Simulation summary

With PBEsol ΔSCF on r2SCAN+rVV10 geometries, we obtain for a surface Mo atom (bonded to 10 Mo, and to 2 N and Mo of the adsorbate; 0.2 Å above the adsorbate-free surface's top heavy atom) beside reacted Mo(NtBu)2(NMe2)2 (split into C10H24MoN3 (on Mo) and C2H6N (on Mo)) on clean Mo(110) surface (coverage 0.65 per nm²) (remark: its lab check passed, but had no case like this; other products may be lower) a Mo 3d5/2 core-level binding energy (CLBE, Fermi-level reference, aligned to one measured peak) of 227.91 eV and a Mo 3d5/2 binding energy shift relative to the substrate peak of 0.01 eV.
Calculations on one adsorbed Ru atom on the bare (10-10) surface of GaN (unreacted with the surface) with HSE06+D3(BJ)//r2SCAN+rVV10 (remark: the same calculation in r2SCAN+rVV10 missed its lab check) yield an adsorption energy relative to the isolated gas-phase atom (positive = exothermic) of 2.76 eV.
Calculations on a single Mn atom on free-standing graphene with a V_C monovacancy, 4% biaxial tensile strain with RPBE on r2SCAN+rVV10 geometries (remark: the same calculation in r2SCAN+rVV10 missed its lab check) yield a depth of the deepest binding site below the free-atom energy (positive if bound) of 6.46 eV, a transition-state energy relative to the isolated atom, for passage through the sheet of -4.97 eV, an energy at the most stable site relative to an adatom on the pristine sheet of -6.41 eV and an energy relative to an adatom on the pristine sheet at the transition state for passing through of -4.91 eV.
With RPBE, we obtain for the asymmetric 43.1° grain boundary (3 -15 5)/(13 -9 3) (Σ37) in CsCl-type RuAl (remark: not checked against measurements) an interfacial energy of the grain boundary of 1.55 J/m2.
With r²SCAN, we obtain for a Zn atom (neighbours O at 2.00, 2.01 and 2.02 Å; H at 1.66 Å; nearest metal Ga at 3.06 Å; 1.66 Å from the defect) at an O vacancy holding one H (charge +1; as H on metal; the missing O was bonded to 3 In and 1 Zn; nearest metals Zn at 1.8 Å, In at 2.1 Å, In at 2.5 Å, In at 2.6 Å and Zn at 3.6 Å) in amorphous In-Ga-Zn oxide (In:Ga:Zn = 3:1:2) (remark: not checked against measurements; a learned potential made the glass; without the cell's charged background, about 0.2 eV higher per unit of positive charge; with the core hole its sign may differ) an initial-state Zn 1s binding energy relative to the average for zinc in the defect-free film of 0.48 eV and an initial-state Zn 1s core-level binding energy shift relative to the same atom in the defect-free structure of 0.65 eV.
With r²SCAN, we obtain for an O atom (bonded to 2 In and 1 Zn at 1.92 to 2.08 Å) in amorphous In-Ga-Zn oxide (In:Ga:Zn = 2:2:1) (defect-free, quenched sample 4) (remark: such values missed their lab check; a learned potential made the glass) a C_Q(¹⁷O) of 4.73 MHz and a η<sub>Q</sub> of 0.75.
With RPBE//r2SCAN+rVV10, we obtain for the reaction EtOH → C2H5O* + H* (by C-H scission; EtOH = ethanol) on clean Cu(111) surface (0.88 nm² cell) (remark: r2SCAN+rVV10 missed its lab check on barriers) an activation barrier from the adsorbed state of 1.41 eV and an apparent activation energy relative to the separated reactants of 1.62 eV.
Calculations on gaseous GaF3(CO)⁻ (doublet, anion of: carbonyltrifluorogallium) with ωB97X-D3(BJ) yield a Hirshfeld atomic charge of Ga of 0.51 e, a Hirshfeld charge on each F atom of -0.39 e, a total Hirshfeld charge of the carbon monoxide ligand of -0.35 e, a Ga Hirshfeld spin population of 0.16, a spin population (Hirshfeld) of each fluorine atom of 0.01 and a Hirshfeld spin population of the CO ligand of 0.79.